First-principles data

[harmonic transition-state theory on r²SCAN+rVV10//rev-vdW-DF2] the reaction Ru(cymene)(chd)* → Ru(cyclo[CH2CHCHCHCHCH])(cymene)* + H* on Ru(10-11), chd: 1,3-cyclohexadiene, cymene: p-cymene (remark: the same calculation in rev-vdW-DF2 missed its lab check on barriers; an adsorbate's ring lies on the surface, and has nearly left its metal; a lower path, on which other bonds change too, may exist): log10(k_rev/s⁻¹) at 300 °C, per site at unit coverages = -27.7
[harmonic transition-state theory on r²SCAN+rVV10//rev-vdW-DF2] the reaction Rh(C2H4)2(Cp)* → Rh(C2H4)(Cp)* + C2H4* on Rh(100) (remark: the same calculation in rev-vdW-DF2 missed its lab check on barriers; a bond is so stretched that an adsorbate may be little more than its pieces; a pose with a barely broken bond is lower; an earlier saddle may be higher): log10(k_rev/s⁻¹) at 300 °C, per site at unit coverages = 3.4